Calculated properties

Formula, Symmetry, System, Method, Remark, Result, lab value
cubic perovskite lead metastannate, Pm-3m, started as Pm-3m, DFT (r2SCAN), doubtful: it includes the strain energy of another functional's geometry, formation energy -1.5 eV per atom, -
SnGeSi2O8, C2, -1% biaxial strain in the (010) plane, MACE-MPA-0 (machine-learned potential), -, strain energy per atom 0.453 meV atom⁻¹; average of the two in-plane principal stresses (tension taken as positive) -0.431 GPa, -
Cr5Ag7O12 (chromium silver oxide), C2, -, PBE+U, -, formation energy -1.2 eV per atom, -
Nb8C3N5, Amm2, +1.5% uniaxial strain along [010], AM05, -, electronic DOS in a window of about ±0.4 eV centered on the Fermi energy 0.431 states/eV per atom, -
L12 PdCu3, Pm-3m, -, DFT (PBEsol), -, cell length a 3.656 Å; calculated density 10.09 g cm⁻³; mean NN distance 2.585 Å, a = 3.722 Å (L1_2)
Pt2GeSi, P21/m, +3% biaxial strain in the (010) plane, MS2, -, computed electronic band gap 0.0 eV, -
Nb6PbSn, Pm-3, -, WC, -, computed electronic band gap 0.0 eV, -
ordered In0.5Ga0.5As, P3m1, on the lattice of InGaSb2, DFT (LDA), -, mean NN distance 2.662 Å; average distance from the As site to its 4 nearest neighbors 2.715 Å, -
MgZnIn4O8, F-43m, -2% biaxial strain in the (001) plane, DFT (PBE), -, electron effective mass m* 0.21 m0, -
NiSi, Pmmn, +1.2% uniaxial strain along [010], DFT (LDA), -, computed electronic band gap 0.0 eV, "unstrained NiSi (Pnma): band gap = 0 eV (metallic, no gap)"
ordered Si0.5Sn0.5, Cm, +1.5% biaxial strain in the (001) plane, DFT (r2SCAN), -, distance from Si to its farthest first-shell neighbor 2.628 Å; strain perpendicular to the (001) plane -0.960 %, -
VNiSi (vanadium nickel silicide), F-43m, -, DFT (PBE), without LO-TO splitting, highest optical phonon frequency at Γ 322 cm^-1, -
carborundum, Imm2, -, DFT (PBE), -, bulk modulus 183 GPa, "SiC (β (cubic), F-43m): bulk modulus = 224 GPa"
ordered Sc0.5Ga0.5N, P4/mmm, on the lattice of ScInN2, PET-OMAD-S (machine-learned potential), -, G_H 88.94 GPa; E_VRH 209.4 GPa; second-order elastic constant C11 288.1 GPa; second-order elastic constant C12 -38.15 GPa; second-order elastic constant C13 80.48 GPa; second-order elastic constant C33 151.7 GPa, -
Gd2O2Se, P-3m1, "+1.5% uniaxial strain along [0001], other dimensions held", DFT (PBEsol), -, magnetization M 2.8 μB/atom, -
Na3Ag3O2I2, P-4m2, -2% biaxial strain in the (001) plane, DFT (PBEsol), -, electron effective mass m* 0.22 m0, -
Mn4Si3Sb5, P-4m2, -, DFT (PBE), -, cell length a 3.739 Å; lattice parameter c 15.21 Å, -
La2CrMnS6, Fm-3m, -, DFT (PBEsol), -, magnetization M 0.7 μB/atom, -
Sr2RuSnO6, P4/mmm, -, MACE-MPA-0 (machine-learned potential), -, bulk modulus 152 GPa, -
TiPtSi2, Pmn21, +3% biaxial strain in the (001) plane, LAK, -, computed electronic band gap 0.0 eV, -
Pb6SeS2Te3, P31m, -, DFT (PBEsol), -, harmonic average of the effective mass of holes over crystal directions 0.435 m0, -
Ba2Bi2O2Se3, C2/m, +0.75% uniaxial strain along [010], DFT (PBEsol), doubtful, harmonic average of the effective mass of holes over crystal directions 0.444 m0, -
SrV2As2O10, Fdd2, -, PBE+U, -, V/N 13 Å³/atom, -
cadmium(II) telluride, -, -, DFT (PBE), -, computed electronic band gap 0.6 eV, "band gap = 1.5 eV (sphalerite, at Γ)"